We ran RPBE on the (111) surface of MgHfIn2 [P4/mmm] (remark: on (111), next to Hf and Mg) and found that its final-state energy EFS for H₂O dissociation (adjacent fragments, RPBE) is -1.61 eV.